Calculated properties

- tetragonal (P42/nmc) ZrO2 with La on 12.5% of the cation sites and compensating vacancies on 3.12% of the O sites, clamped to the polar phase's (001) plane at +2% biaxial strain, in its own lowest orientation, one quasi-random Zr28La4O62 cell: HSE06 on r2SCAN+rVV10 geometries (remark: the same calculation in r2SCAN+rVV10 missed its lab check; the polar phase is strongly distorted; the tetragonal cell is distorted, and is tetragonal only on average) energy relative to the polar Pca21 film -28.2 meV per formula unit
- bare Cu(110), reaction H2O → OH* + H* (dissociative adsorption), 1.08 nm² cell: transition-state theory on RPBE//r2SCAN+rVV10 (remark: r2SCAN+rVV10 missed its lab check on barriers) log10 of the rate of crossing the barrier in s⁻¹ (from the gas at 1 Torr, per free site, 100 °C) -7.0, log10 of the rate of crossing the barrier in s⁻¹ (from the gas at 1 Torr, per free site, 200 °C) -5.0, log10 of the rate of crossing the barrier in s⁻¹ (from the gas at 1 Torr, per free site, 300 °C) -3.6, log10 of the rate of crossing the barrier in s⁻¹ (from the gas at 1 Torr, per free site, 400 °C) -2.6
- gaseous IrF2, name: iridium difluoride: binary-encounter-Bethe (BEB) theory on G0W0 levels//ωB97X-D3(BJ) (remark: not checked against measurements) total electron-impact ionization cross section at 70 eV 8.24 Å², total electron-impact ionization cross section at 100 eV 8.42 Å², total electron-impact ionization cross section at 200 eV 7.29 Å², total electron-impact ionization cross section at 500 eV 4.63 Å², total electron-impact ionization cross section at 1000 eV 2.90 Å²
- a-In-Ga-O (cation ratio In:Ga = 1:1), O atom (bonded to 1 In and 2 Ga; 2.49 Å from the defect) at an O vacancy holding one H (charge -1; as H on metal; the missing O was bonded to 1 In and 3 Ga; nearest metals In at 1.5 Å, Ga at 1.7 Å, Ga at 2.1 Å, Ga at 2.7 Å and Ga at 3.0 Å): r2SCAN (remark: such values missed their lab check; a learned potential made the glass; metals trap two of the electrons, and in HSE06 such forms are almost never as stable as charge +1; includes a lasting rearrangement of the glass) quadrupole coupling C_Q of ¹⁷O 6.44 MHz, field-gradient asymmetry η 0.55
- Si(100)-(2×1), with one H on each dimer atom, band of the antisymmetric stretch of H bonded to two B (the higher in wavenumber of 2 such; one mode per cell) at the reacting site after the step Si-H* + B2H6 → Si-B2H5* + H2, 1.2 nm² cell: PBEsol (remark: not checked against measurements; the product may have lower forms) infrared intensity (per cell, field normal to the surface) 0.1 km/mol
- C vacancy near the interface of SiO₂ on the polar faces of 4H-SiC (model 3), 0.7 Å into 4H-SiC from interface 2 (C face, (0001̄), 4H-SiC/SiO₂), site bonded to 4 Si: HSE06 (remark: one site in one model; one charge is only metastable; the defect moves or rebonds away from this site; includes a wider rearrangement of the stack; this method missed its lab check) transition level above valence band of amorphous SiO2 (0/-1) 7.97 eV, transition level below conduction band of amorphous SiO2 (0/-1) -0.50 eV, transition level above valence band of 4H-SiC (0/-2) 4.18 eV, transition level below conduction band of 4H-SiC (0/-2) -1.04 eV, transition level above valence band of amorphous SiO2 (0/-2) 6.82 eV, transition level below conduction band of amorphous SiO2 (0/-2) 0.65 eV
- clean monoclinic ZrO₂(1̄11) slab, O atom (bonded to C) of intact adsorbed CO, θ = 0.75 nm⁻²: r2SCAN+rVV10 bond length O-C 1.12 Å, height above the adsorbate-free surface's top heavy atom 2.4 Å
- gaseous BMe(NEtMe), name: (ethylmethylamido)(methyl)boron: binary-encounter-Bethe (BEB) theory on G0W0 levels//ωB97X-D3(BJ) (remark: not checked against measurements) total electron-impact ionization cross section at 8 eV 0.136 Å², total electron-impact ionization cross section at 10 eV 0.511 Å², total electron-impact ionization cross section at 12 eV 1.04 Å², total electron-impact ionization cross section at 15 eV 2.48 Å², total electron-impact ionization cross section at 20 eV 6.19 Å², total electron-impact ionization cross section at 30 eV 11.6 Å²
- rhombohedral InGaZnO₄ (R3m) with Re substituting for 11.1% of the Zn (1.4×10²¹ dopants per cm³), structure with Ga and Zn occupying different layers, periodically repeated neutral dopant, undoped r2SCAN lattice parameters, site symmetry 1, scalar-relativistic: HSE06 on r2SCAN geometries (remark: this method missed its lab check; another form is close in energy, and other methods may prefer it) Fermi level above the valence band edge 4.320 eV, rise of the absorption edge 1.323 eV, optical effective mass of the electrons 0.463 m_e, unscreened plasma energy 2.01 eV
- a-Ga-Zn-O (cation ratio Ga:Zn = 1:2), Ga atom (bonded to 4 O at 1.83 to 1.89 Å) (the lower in coupling of 2 such), pristine, quenched model 5: LAK on r2SCAN geometries (remark: such values missed their lab check; a learned potential made the glass) quadrupole coupling C_Q of ⁷¹Ga -7.1 MHz
- reaction AlCpCl* → Al(Cp)* + Cl* on Al/Ru-terminated RuAl(110): RPBE//rev-vdW-DF2 (remark: this method puts whole depositions too far uphill; an adsorbate's ring lies on the surface, and has nearly left its metal) reaction energy (each species adsorbed separately) 0.67 eV
- gaseous TiF2, name: titanium difluoride: binary-encounter-Bethe (BEB) theory on G0W0 levels//ωB97X-D3(BJ) (remark: not checked against measurements) electron-impact ionization rate coefficient (Maxwellian electrons, kT = 2 eV) 2.2e-16 m³/s, electron-impact ionization rate coefficient (Maxwellian electrons, kT = 3 eV) 1.4e-15 m³/s, electron-impact ionization rate coefficient (Maxwellian electrons, kT = 5 eV) 7.7e-15 m³/s, electron-impact ionization rate coefficient (Maxwellian electrons, kT = 10 eV) 3.9e-14 m³/s